| Crystal | System | Theory | Remark | Result |
|---|---|---|---|---|
| amorphous HfO<sub>2</sub> with 6.7×10¹⁴ OH/cm² | reaction acetone → acetone* (bound by its C and its O), 1.19 nm² supercell, gas pressure 10 Pa | transition-state theory on r2SCAN+rVV10 | this method missed its lab check on sticking probabilities; one patch of a glass that a learned potential made; with estimated vibrations | log₁₀ of the Arrhenius prefactor for the surface reaction starting from the adsorbed state, in s⁻¹, at 250 °C 11.2; log10 of the surface reaction rate constant relative to the adsorbed state, k in s⁻¹, T = 250 °C 7.0 |
| β-Si3N4(0001) with 6.0 OH and 6.0 NH per nm², carrying the product of Ru(chd)(CO)3 → Ru(chd)(CO)2* + CO | H2 adsorbed, slab cell with a surface area of 1.50 nm² | rev-vdW-DF2//r2SCAN+rVV10 | not checked against measurements; the reference surface relaxed to a lower form; the slab has a lower form | molecular E<sub>ads</sub>, negative for exothermic adsorption -0.07 eV |
| clean Rh(111) | reaction Ru(EtCp)2 → Ru(EtCp)* + EtCp* (Ru(EtCp)2 = bis(ethylcyclopentadienyl)ruthenium), slab cell with a surface area of 0.99 nm² | optB88-vdW//r2SCAN+rVV10 | r2SCAN+rVV10 missed its lab check on barriers; a higher saddle may lie on the way; crowded by its periodic images; its electronic state is in doubt; r2SCAN+rVV10's magnetism here may be an artefact; the adsorbed molecule has a nearly broken bond | reaction barrier from the adsorbed state 0.13 eV |
| bare TiN(100) | reaction SiH3(NSi2H6) → SiH2(NSi2H6)* + H*, 1.16 nm² cell, gas at 10 Pa | transition-state theory on r2SCAN+rVV10 | this method missed its lab check on sticking probabilities | log₁₀ of the Arrhenius prefactor for the surface reaction starting from the adsorbed state, in s⁻¹, at 250 °C 13.1; log10 of the surface reaction rate constant relative to the adsorbed state, k in s⁻¹, T = 250 °C 4.1 |
| bare CoSi<sub>2</sub>(111) slab with a Si-Co-Si top trilayer | reaction Hf(NMe2)4 → C8H23HfN4* + H* (by C-H scission; Hf(NMe2)4 = tetrakis(dimethylamido)hafnium) at a full inhibitor layer of (dimethylamino)trimethylsilane (bound by SiMe3(NMe2) → SiC5H14N* + H*; 2.7 per nm²), slab cell with a surface area of 1.10 nm² | rev-vdW-DF2//r2SCAN+rVV10 | not checked against measurements; from a constrained structure, not a true saddle | transition-state energy relative to the separated reactants 3.47 eV; reaction barrier from the adsorbed state 4.12 eV; inhibitor-induced shift in transition-state energy (inhibited minus uninhibited surface, each at its best site) 5.39 eV |
| bare cubic TaN(100), distorted | (ethylcyclopentadienyl)(pyrrolyl)ruthenium adsorbed, 1.54 nm² cell | r2SCAN+rVV10 | not checked against measurements; a structure isn't fully relaxed; the adsorbed molecule has a nearly broken bond; the ideal slab's distortion is peculiar to this cell | molecular E<sub>ads</sub>, negative for exothermic adsorption -3.30 eV |
| AlN(0001), with NH2 on three in four of the top Al atoms and NH3 on the rest, carrying the product of N-H* + MoO2(acac)2 → N-MoO(OH)(acac)2* | reaction MoO(OH)(acac)2* + H2 → (MoO(OH)(acac)2·H2)* (with its H-H bond parted), slab cell with a surface area of 1.00 nm² | optB88-vdW//r2SCAN+rVV10 | not checked against measurements; its electronic state is in doubt; the path was followed in a higher electronic state; the polar slab has an unscreened field; the precursor's own reaction is doubtful; the reference surface relaxed to a lower form | energy of the adsorbed products relative to the separated reactants 0.20 eV |
| bare W(110) | Mo(C6H6)2 adsorbed on a full inhibitor layer of butanethiol (bound by BuSH → C4H9S* + ½ H2; 6.1 per nm²), 1.48 nm² cell | transition-state theory on optB88-vdW//r2SCAN+rVV10 | not checked against measurements; a structure isn't fully relaxed; with estimated vibrations | Arrhenius desorption activation energy of the intact molecule at 250 °C 0.64 eV; log10 k<sub>des</sub> (k<sub>des</sub> in s⁻¹) for desorption of the intact molecule at 150 °C 8.8; log10 k<sub>des</sub> (k<sub>des</sub> in s⁻¹) for desorption of the intact molecule at 250 °C 10.3; log10 k<sub>des</sub> (k<sub>des</sub> in s⁻¹) for desorption of the intact molecule at 350 °C 11.3 |
| 2×1 reconstruction of the Si<sub>0.5</sub>Ge<sub>0.5</sub> (100) surface terminated with one chlorine per dimerized atom | reaction GeCl4 → GeCl3* + Cl* (opening one of the surface's Si-Ge bonds), slab cell with a surface area of 1.22 nm² | r2SCAN+rVV10 | one random arrangement of the alloy | interatomic distance of the freshly formed Ge-Ge bond in the product 2.52 angstrom; d_Cl-Si (new bond, product state) 2.07 angstrom |
| Si(100)-(2×1):H with one H per dimer atom | reaction C4H10O3P* + H2O → BuPO3H2 + OH* at a full inhibitor layer of butylphosphonic acid (bound by BuPO3H2 + H* → PC4H10O3* + H2; 5.1 per nm²), 1.18 nm² supercell, gas pressure 10 Pa | transition-state theory on r2SCAN+rVV10 | this method missed its lab check on layers' densities and losses | log10 k in s⁻¹ for the product desorption step at 250 °C 8.5; lg of the reactive collision probability at the surface at 250 °C -10.3 |
| amorphous SiO<sub>2</sub> with 4.1×10¹⁴ OH/cm² | reaction [C4H9O3P]H* + Ru(EtCp)(dmpd) → [C4H9O3P]Ru(EtCp)* + Hdmpd (Ru(EtCp)(dmpd) = (2,4-dimethylpentadienyl)(ethylcyclopentadienyl)ruthenium) at a full inhibitor layer of butylphosphonic acid (bound by BuPO3H2 + OH* → PC4H10O3* + H2O; 3.4 per nm²), 1.45 nm² supercell, gas pressure 10 Pa | transition-state theory on HSE06-D3(BJ)//r2SCAN+rVV10 | not checked against measurements; a higher saddle may lie on the way; an unconfirmed saddle; one patch of a glass that a learned potential made; the slab has a lower form; with estimated vibrations | lg of the reactive collision probability at the surface at 250 °C -14.3 |
| clean Ru(0001) | TiBr4 adsorbed on a full inhibitor layer of butanethiol (bound by BuSH → C4H9S* + ½ H2; 5.7 per nm²), less one molecule per cell,, 1.57 nm² supercell, gas pressure 10 Pa | transition-state theory on rev-vdW-DF2//r2SCAN+rVV10 | not checked against measurements; it binds more strongly between the inhibitors; the adsorbed precursor is ionized, so this holds only at about one per cell; with estimated vibrations | log10 of the equilibrium fractional coverage by the intact molecule at 400 °C, ignoring reactions -7.6 |